interstitial carbon near the 4H-SiC(11-20)/SiO2 interface, 0.7 Å into the amorphous SiO2 from interface 2, bonded to 1 C + 1 O at charge +2, bonded to 1 C + 1 O + 1 Si at charge -2; TASK (remark: one site in one model; one charge is only metastable; the same calculation in HSE06 missed its lab check); transition level above valence band of 4H-SiC (0/-1): 3.18 eV; transition level above valence band of 4H-SiC (-1/-2): 3.92 eV